DFT results

ωB97M-V//ωB97X-D3(BJ) gives the gas-phase dissociation As(tBu) → As + tBu (remark: not checked against measurements) an energy required to break the bond at T = 0 K of 2.06 eV. PBE0-D3(BJ)/SMD//B3LYP-D4 with no outer waters gives the aqueous conversion of [Bi(C2H5O7P2)(OH)(H2O)4]⁻ (distorted pentagonal bipyramidal, singlet, ligand bound by 2 phosphoryl O, protonated at alcohol O and phosphoryl O) to [Bi(C2H5O7P2)(OH)(H2O)2]⁻ (octahedral, singlet, ligand bound by 1 alcohol OH and 2 phosphoryl O, protonated at coordinated alcohol O and phosphoryl O) (balanced by liquid water; ligand, in any protonation state: 1-hydroxyethane-1,1-diphosphonate) (remark: not checked against measurements) a standard Gibbs free energy change at 25 °C of 1.0 kJ mol⁻¹. RPBE on rescaled r²SCAN geometries predicts that an unsupported nanowire of diameter 1.56 nm with its axis along [0001], made of molybdenum phosphide (MoP) [#187] (42-atom Mo21P21 repeat unit, axial transport at 300 K) (remark: not checked against measurements; functionals differ widely on its moments; its moments gain little, and may vanish with more k-points; the k-mesh may miscount a channel) has a ballistic conductance at E − EF = -0.2 eV of 14.7 G₀, a ballistic conductance at E − EF = -0.1 eV of 15.5 G₀, a ballistic conductance at E − EF = +0.1 eV of 11.2 G₀ and a ballistic conductance at E − EF = +0.2 eV of 12.4 G₀. ωB97X-D3(BJ) gives gaseous HfF4(PMe3) (name: tetrafluoro(trimethylphosphine)hafnium) a Hf–F interatomic distance (central atom to ligand) of 1.930 angstrom, an interatomic distance d(Hf-P) of 2.778 angstrom, a minimum bond angle θ(F–Hf–F) of 99 deg, a widest angle at hafnium between two Hf–F bonds of 118 deg, a minimum bond angle θ(F–Hf–P) of 80 deg and a largest F–Hf–P bond angle of 179 deg. r²SCAN+rVV10 gives the etch step (*Si)2GeF2 + HF(g) → (*Si)GeF3 + *SiH (HF breaking the Ge-Si back bond; once the site has reacted with 1 F2; Ge in place of the reacting Si atom) on (2×1) Si(100) with F on every dimer atom, one each (cell area 1.18 nm²) a zero-point energy contribution to the activation energy from the adsorbed state of -0.13 eV, a ZPVE correction to the saddle-point energy relative to isolated reactants of -0.07 eV, a zero-point energy correction to the pre-reaction adsorption energy of 0.06 eV and a ΔZPE of reaction (separated reactants → product) of 0.02 eV. optB88-vdW//rev-vdW-DF2 predicts that MoO(NH2)Cl2* + H* → MoO(NH2)Cl* + HCl* on the Mo/N-terminated β-Mo2N(001) surface (remark: the same calculation in rev-vdW-DF2 missed its lab check; the program warned about an electronic state; only an estimate, as no saddle converged) has an activation energy Ea (reference: reactants adsorbed separately) of 2.57 eV. rev-vdW-DF2 predicts that a Cp adlayer on aluminum-terminated Al3Ti(110) (A = 1.4 nm²) (remark: not checked against measurements; the surface itself rearranges; a forced packing, past saturation) has an adsorbate formation energy averaged over the layer, 6.4 nm⁻², with chemical potentials set by CH4(g) and H2(g) of 6.62 eV. rev-vdW-DF2 gives C2H4 adsorbed on bare cubic TaN(100), distorted (coverage 0.65 per nm², intact) (remark: the same calculation in r2SCAN+rVV10 missed its lab check; the thin slab distorts; the surface is metastable, as it has a lower form) an E_ads (negative for stable adsorption) of -1.42 eV. optB88-vdW//r²SCAN+rVV10 gives the reaction Ru(tmm)(CO)3 → Ru(tmm)(CO)2* + CO* (Ru(tmm)(CO)3 = tricarbonyl(trimethylenemethane)ruthenium) at a full inhibitor layer of benzenethiol (bound by PhSH → C6H5S* + ½ H2; 2.8 per nm²), less one molecule per cell, on bare TiN(100) surface (supercell area of 1.78 nm²) (remark: not checked against measurements; a spectator ligand has slipped on or left its metal; an unconfirmed saddle; its electronic state is in doubt) an ETS − EIS, with the adsorbed state as initial state (IS) of 1.42 eV. PBE0-D3(BJ) gives gaseous Nb(CH3O)5 (10 Pa in 100 Pa N2) (remark: not checked against measurements) a lg of the equilibrium fraction of formula units occurring as monomers at 100 °C of -0.9, a lg of the equilibrium fraction of formula units occurring as monomers at 200 °C of 0.0, a lg of the equilibrium fraction of formula units occurring as monomers at 300 °C of 0.0 and a lg of the equilibrium fraction of formula units occurring as monomers at 400 °C of 0.0. r²SCAN+rVV10 gives single Au atom on free-standing monolayer 1H-WSe2 with a single W vacancy (deposited from above, final relaxed position) a q_Bader(Au) of -0.03 e, a local magnetic moment on the Au atom from Hirshfeld partitioning of 0.02 μB, a total magnetic moment of 1 μB, a closest Au–Se distance of 2.50 angstrom and a closest Au–W distance of 2.98 angstrom. rev-vdW-DF2//r²SCAN+rVV10 predicts that AlMe3 adsorbed on fluorinated hexagonal La2O3(0001), with 15.0 F per nm² (not dissociated, surface concentration 0.83E14 cm-2) (remark: not checked against measurements; one of several forms of this termination; counts from the monomer, though the vapour can be largely dimers; the surface is metastable, as it has a lower form) has an E_ads (negative for stable adsorption) of -1.14 eV. r²SCAN gives a Ga atom (bonded to 4 O; 3.41 Å from the defect) at an O vacancy holding two H (charge 0; as two H on metals; the missing O was bonded to 3 In and 1 Ga; nearest metals Ga at 1.9 Å, In at 2.3 Å, In at 2.4 Å, In at 2.8 Å and In at 3.6 Å) in low-density amorphous InGaZnO4 (5.53 g/cm³) (remark: such values missed their lab check; a learned potential made the glass; includes a lasting rearrangement of the glass) a ⁷¹Ga quadrupolar coupling constant C_Q of -11.9 MHz and a η (EFG) of 0.21. HSE predicts that a silicon-site vacancy adjacent to phosphorus at the silicon position (V_Si–P_Si) in 4H-SiC (4H polytype, charge 0, spin 3/2, on the hexagonal site of Si and the quasi-cubic site of Si, about Cs symmetry, nucleus: Si with 4 C at 1.83 to 1.91 Å, 1.83 Å from the atom with the most spin) (remark: the isotropic part lacks core polarization) has an eigenvalue of A(²⁹Si) closest to zero of 9.73 MHz, a ²⁹Si A-tensor principal component of second-largest magnitude of 10.1 MHz and a ²⁹Si HF tensor principal value Aii (largest in magnitude) of 10.5 MHz. transition-state theory on r²SCAN+rVV10 predicts that the reaction Hf(NEtMe)4 → C12H31HfN4* + H* (by C-H scission; Hf(NEtMe)4 = tetrakis(ethylmethylamido)hafnium) at a full inhibitor layer of butanethiol (bound by BuSH → C4H9* + S* + ½ H2; 2.7 per nm²) on clean W(110) (in-plane cell area 1.48 nm², pressure of the gas 10 Pa) (remark: not checked against measurements; a product has no bond to the surface, and might desorb; assumes that the H is carried off; the inhibitors move aside, over an unknown barrier; with estimated vibrations) has a log10(net TOF / s⁻¹) at 150 °C, without competing reactions of -6.5, a log10(net TOF / s⁻¹) at 250 °C, without competing reactions of -6.7 and a log10(net TOF / s⁻¹) at 350 °C, without competing reactions of -6.7. B2GP-PLYP-D3(BJ)//ωB97X-D3(BJ) predicts that the gas-phase ion-pair formation e⁻ + ZrCp(NH2)3 → Zr(NH2)3⁺ + Cp⁻ + e⁻ (remark: not checked against measurements) has a thermochemical reaction threshold ΔE(0 K) of 8.18 eV. LAK on r²SCAN geometries gives an In atom (neighbours O at 2.13, 2.17, 2.28, 2.29 and 2.30 Å; nearest metal Ga at 3.08 Å; 1.85 Å from the defect) with the most spin in its sphere at an O vacancy (charge +1; the missing O was bonded to 2 In and 2 Zn; nearest metals In at 1.9 Å, In at 2.3 Å, Zn at 2.3 Å, Zn at 2.4 Å and Zn at 3.4 Å) in amorphous In-Ga-Zn oxide (In:Ga:Zn = 1:3:2) (remark: a learned potential made the glass; this form is never the stable one in HSE06) a spin-up minus spin-down s-electron count in the atomic PAW sphere of 0.128 electrons, a p component of the local spin magnetization in the PAW sphere of 0.064 electrons and a d contribution to the atomic spin moment inside the PAW sphere of -0.001 electrons. ωB97M-V without VV10//ωB97X-D3(BJ) gives gaseous Te(OH)(OiPr) (name: hydroxo(isopropoxo)tellurium) (remark: not checked against measurements) a mean static electronic polarizability ⟨α⟩ of 13.0 Å³. transition-state theory on optB88-vdW//r²SCAN+rVV10 gives the reaction O-H* + WOCl4 → O-WOCl3* + HCl on amorphous Al2O3 with 7.2×10¹⁴ OH/cm² (in-plane cell area 1.11 nm², pressure of the gas 10 Pa) (remark: r2SCAN+rVV10 missed its lab check on sticking probabilities; a higher saddle may lie on the way; one patch of a glass that a learned potential made; other bonds change too; the slab has a lower form) a log10 of the back-reaction rate constant in s⁻¹ at 250 °C of 8.0 and a log10 of the reaction probability per impingement at T = 250 °C of 0.0. r²SCAN+rVV10 predicts that a neutral Be atom on In's site in clean mixed-dimer InP(001)-(2×4) surface (surface supercell of 2.77 nm²) (remark: this method missed its lab check; includes a rearrangement of the surface) has a segregation energy from the sixth atomic layer to the second atomic layer (a fourfold site next to one cation) (negative if favourable) of 0.25 eV. scalar-relativistic r²SCAN gives an isolated neutral Li–Cs atom pair (lithium projectile, cesium target at rest, energies in the laboratory system, classical scattering by the repulsive branch of the lowest state identified) (remark: not checked against measurements) a nuclear contribution to the stopping cross section at 105 eV of 25.5 eV Å², a nuclear contribution to the stopping cross section at 316 eV of 38.2 eV Å², a nuclear contribution to the stopping cross section at 1052 eV of 52.5 eV Å² and a nuclear contribution to the stopping cross section at 3157 eV of 61.9 eV Å². r²SCAN predicts that C on As's site in zinc-blende InAs [F-43m] (charge -1) has a C off-site displacement Δr of 0.00 angstrom. HISS predicts that oxygen vacancy with incorporated chlorine near the interface between amorphous SiO2 and the amorphous InGaZnO4 beneath it (z = 1.2 Å into amorphous InGaZnO4, with z = 0 at interface 2) (remark: one site in one model; includes a wider rearrangement of the stack; a lower structure may be missing; not checked against measurements) has a DFT reaction energy of passivation against Cl2 molecules, EF at mid-gap in amorphous InGaZnO4 (negative values exothermic) of -1.56 eV and a ΔE_pass for HCl → passivated defect + 1/2 H2, EF at midgap of a-InGaZnO4 (negative = exothermic) of -0.54 eV. r²SCAN predicts that baddeleyite-type (P21/c) ZrO2 with 12.5% Nb substitution and 3.12% charge-compensating vacancies, both as a share of cation sites (fully relaxed Zr27Nb4O64 supercell, one special quasi-random structure) (remark: not checked against measurements) has an energy above the polar orthorhombic phase (Pca2_1) of -57.4 meV per formula unit.